LC-ωPBE-D3(BJ)/SMD//B3LYP-D4 with no outer waters predicts that [Cu(NH₃)₄(H₂O)₂]²⁺ + NH₃ = [Cu(NH₃)₅]²⁺ + 2 H₂O (aqueous) (remark: the same calculation in ωB97M-V/SMD missed its lab check; the method's mean absolute error on like measurements is 8.8 log units) has a lg K for complex formation at 25 °C of 3.9. r2SCAN-D4/SMD//B3LYP-D4 with no outer waters predicts that the addition of one HO₂⁻ ligand to [Ce(HO₂)₂(H₂O)₅]⁺ in water to form neutral [Ce(HO₂)₃(H₂O)₃] with loss of 2 H₂O (ligand, in any protonation state: peroxide) (remark: the same calculation in ωB97M-V/SMD missed its lab check; the method's mean absolute error on like measurements is 8.8 log units; Ce's f orbital was held fixed, which can move it by several kJ/mol) has a lg K for complex formation at 25 °C of 11.7. r2SCAN-D4/SMD//B3LYP-D4 with 12 explicit outer waters gives aqueous complex formation ([Zn(H₂O)₆]^2+ + CHN₄^- = [Zn(CHN₄)(H₂O)₅]^+ + H₂O) (ligand, in any protonation state: tetrazolate) (remark: the same calculation in ωB97M-V/SMD missed its lab check; the method's mean absolute error on like measurements is 1.9 log units) a lg K for complex formation at 25 °C of 4.9. LC-ωPBE-D3(BJ)/SMD//B3LYP-D4 with no outer waters predicts that the aqueous equilibrium [Ni(H2O)6]²⁺ + CH2N5⁻ ⇌ [Ni(CH2N5)(H2O)5]⁺ + H2O (ligand, in any protonation state: 5-aminotetrazolate) (remark: the same calculation in ωB97M-V/SMD missed its lab check; the method's mean absolute error on like measurements is 8.8 log units) has a lg K for complex formation at 25 °C of 7.7. PBE0-D3(BJ)/SMD//B3LYP-D4 with 12 explicit outer waters gives the aqueous equilibrium [Ru(H2O)6]³⁺ + C5H5N ⇌ [Ru(C5H5N)(H2O)5]³⁺ + H2O (ligand, in any protonation state: pyridine) (remark: the same calculation in ωB97M-V/SMD missed its lab check; the method's mean absolute error on like measurements is 2.2 log units) a lg K for complex formation at 25 °C of 9.0. r2SCAN-D4/SMD//B3LYP-D4 with no outer waters predicts that the formation of [In(C₃H₅O₃)(H₂O)₄]²⁺ and 2 H₂O from [In(H₂O)₆]³⁺ and C₃H₅O₃⁻ in aqueous solution (ligand, in any protonation state: L-lactate) (remark: the same calculation in ωB97M-V/SMD missed its lab check; the method's mean absolute error on like measurements is 8.8 log units) has a lg K for complex formation at 25 °C of 9.4. PBE0-D3(BJ)/SMD//B3LYP-D4 with 12 explicit outer waters predicts that the aqueous equilibrium [Mo(H2O)6]³⁺ + F⁻ ⇌ [MoF(H2O)5]²⁺ + H2O (remark: the same calculation in ωB97M-V/SMD missed its lab check; the method's mean absolute error on like measurements is 2.2 log units) has a lg K for complex formation at 25 °C of 4.4. ωB97M-V/C-PCM//B3LYP-D4 with no outer waters gives the reaction of [Pt(H₂O)₄]²⁺ with C₃H₂O₄²⁻ in water to give [Pt(C₃H₂O₄)(H₂O)₂] and 2 H₂O (ligand, in any protonation state: malonate) (remark: the same calculation in ωB97M-V/SMD missed its lab check; a structure keeps a stray imaginary mode) a lg K for complex formation at 25 °C of 38.5. PBE0-D3(BJ)/SMD//B3LYP-D4 with no outer waters predicts that the aqueous equilibrium [Fe(H2O)6]³⁺ + C2H4O7P2⁴⁻ ⇌ [Fe(C2H5O7P2)(OH)(H2O)3]⁻ + 2 H2O (ligand, in any protonation state: 1-hydroxyethane-1,1-diphosphonate) (remark: the same calculation in ωB97M-V/SMD missed its lab check; the method's mean absolute error on like measurements is 8.8 log units) has a lg K for complex formation at 25 °C of 57.2. LC-ωPBE-D3(BJ)/SMD//B3LYP-D4 with no outer waters predicts that the aqueous equilibrium [MnF3(H2O)3]⁻ + F⁻ ⇌ [MnF4]²⁻ + 3 H2O (remark: the same calculation in ωB97M-V/SMD missed its lab check; the method's mean absolute error on like measurements is 8.8 log units) has a lg K for complex formation at 25 °C of 13.5. ωB97M-V/SMD//B3LYP-D4 with 12 explicit outer waters predicts that [BiF₄(H₂O)]⁻ + F⁻ = [BiF₅]²⁻ + H₂O (aqueous) (remark: this method missed its lab check; the method's mean absolute error on like measurements is 1.8 log units) has a lg K for complex formation at 25 °C of 0.1 and a standard Gibbs free energy of reaction at 25 °C of -0.8 kJ mol⁻¹. ωB97M-V/SMD//B3LYP-D4 with 12 explicit outer waters predicts that the reaction of aqueous [PbCl(H₂O)₃]⁺ with Cl⁻ yielding dissolved [PbCl₂(H₂O)] plus 2 H₂O (remark: this method missed its lab check; the method's mean absolute error on like measurements is 1.8 log units) has a lg K for complex formation at 25 °C of -2.6 and a standard Gibbs free energy of reaction at 25 °C of 14.6 kJ mol⁻¹.